Simulation summary

| crystal | theory | remark | result |
|---|---|---|---|
| the reaction CH3N(CH2)NH2* + O* → CH3N(CH)NH2* + OH* on Ru(0001) | harmonic transition-state theory on optB88-vdW//rev-vdW-DF2 | the same calculation in rev-vdW-DF2 missed its lab check on barriers | lg(kf/s⁻¹) at 200 °C, site-normalised, unit coverages -2.7; lg(kf/s⁻¹) at 300 °C, site-normalised, unit coverages 0.1; lg(kf/s⁻¹) at 400 °C, site-normalised, unit coverages 2.1; log10(k_rev/s⁻¹) at 300 °C, per site at unit coverages 4.6 |
| CH2C(O)CHC(ads) → CHC(O)CHC(ads) + H(ads) on the Mo(110) surface | harmonic transition-state theory on rev-vdW-DF2 | this method missed its lab check on barriers | log10(k1/s⁻¹), forward step, T = 200 °C 5.8; log10(k1/s⁻¹), forward step, T = 300 °C 7.0; log10(k1/s⁻¹), forward step, T = 400 °C 7.9; log10(k_rev/s⁻¹) at 300 °C, per site at unit coverages 6.1 |